DFT results

Crystal	Space group	Method	Result
Tm5Si2Sb2	Cmce	r²SCAN	unscreened intraband plasma energy 2.10 eV; unscreened plasma energy (minimum over polarisation directions) 1.40 eV; lowest plasmon energy 15.57 eV; solar absorptivity of the opaque material 55 %; luminous transmittance of a 10 nm thick film 29 %; width of the hyperbolic region 0.00 eV
Sr3Mn2O5Cl2	I4/mmm, no. 139	r2SCAN+U	unscreened intraband plasma energy 1.97 eV; unscreened plasma energy (minimum over polarisation directions) 0.09 eV; lowest plasmon energy 1.47 eV; width Δ(ħω) of the transparency band above the plasmon 0.27 eV; solar absorptivity of the opaque material 76 %; luminous transmittance of a 10 nm thick film 81 %
K3Os2P3	P21/m, no. 11	r²SCAN	unscreened intraband plasma energy 1.54 eV; unscreened plasma energy (minimum over polarisation directions) 0.42 eV; lowest plasmon energy 6.22 eV; solar absorptivity of the opaque material 68 %; luminous transmittance of a 10 nm thick film 57 %; width of the hyperbolic region 0.00 eV
PtSnSi	R-3m	r²SCAN	unscreened intraband plasma energy 7.15 eV; unscreened plasma energy (minimum over polarisation directions) 5.49 eV; lowest plasmon energy 17.17 eV; plasmonic figure of merit −ε′/ε″ at 633 nm 1.0; solar absorptivity of the opaque material 27 %; luminous transmittance of a 10 nm thick film 32 %
MgRh4Sn2	R-3m, no. 166	r²SCAN	unscreened intraband plasma energy 5.22 eV; unscreened plasma energy (minimum over polarisation directions) 5.07 eV; lowest plasmon energy 17.27 eV; plasmonic figure of merit −ε′/ε″ at 633 nm 0.31; solar absorptivity of the opaque material 43 %; luminous transmittance of a 10 nm thick film 32 %
V2Ni9Cu	P4/mmm, no. 123	r²SCAN	unscreened intraband plasma energy 2.42 eV; unscreened plasma energy (minimum over polarisation directions) 1.94 eV; lowest plasmon energy 10.93 eV; plasmonic figure of merit −ε′/ε″ at 633 nm 0.25; solar absorptivity of the opaque material 30 %; luminous transmittance of a 10 nm thick film 10 %
Ir5CuZn6	Cmmm, no. 65	r²SCAN	unscreened intraband plasma energy 5.19 eV; unscreened plasma energy (minimum over polarisation directions) 4.33 eV; lowest plasmon energy 19.93 eV; plasmonic figure of merit −ε′/ε″ at 633 nm 0.26; solar absorptivity of the opaque material 37 %; luminous transmittance of a 10 nm thick film 28 %
CaIrPt	Imma, no. 74	r²SCAN	unscreened intraband plasma energy 4.23 eV; unscreened plasma energy (minimum over polarisation directions) 3.83 eV; plasmonic figure of merit −ε′/ε″ at 633 nm 0.52; solar absorptivity of the opaque material 34 %; luminous transmittance of a 10 nm thick film 21 %; width of the hyperbolic region 0.00 eV
La6GeSb2S3	C2/m, no. 12	r2SCAN+rVV10	unscreened intraband plasma energy 3.29 eV; unscreened plasma energy (minimum over polarisation directions) 3.16 eV; lowest plasmon energy 11.34 eV; solar absorptivity of the opaque material 65 %; luminous transmittance of a 10 nm thick film 49 %; width of the hyperbolic region 0.00 eV
Zr2TaPt	P4/mmm, no. 123	r²SCAN	unscreened intraband plasma energy 5.47 eV; unscreened plasma energy (minimum over polarisation directions) 4.34 eV; lowest plasmon energy 17.98 eV; plasmonic figure of merit −ε′/ε″ at 633 nm 0.38; solar absorptivity of the opaque material 35 %; luminous transmittance of a 10 nm thick film 20 %
Au2Al2Sn	I4/mmm	r²SCAN	unscreened intraband plasma energy 8.10 eV; unscreened plasma energy (minimum over polarisation directions) 6.88 eV; lowest plasmon energy 12.98 eV; plasmonic figure of merit −ε′/ε″ at 633 nm 0.88; solar absorptivity of the opaque material 23 %; luminous transmittance of a 10 nm thick film 17 %
Sr3Pd4Si2	C2/m, no. 12	r²SCAN	unscreened intraband plasma energy 3.95 eV; unscreened plasma energy (minimum over polarisation directions) 1.31 eV; lowest plasmon energy 11.56 eV; plasmonic figure of merit −ε′/ε″ at 633 nm 0.56; solar absorptivity of the opaque material 40 %; luminous transmittance of a 10 nm thick film 45 %